DFT results

According to GW (G0W0 from r2SCAN), CsK2BiF6 (R3) has a calculated bandgap of 7.8 eV. At the HSE06 level, SbSc2Te (P4/mmm, No. 123) shows a calculated bandgap of 0.0 eV.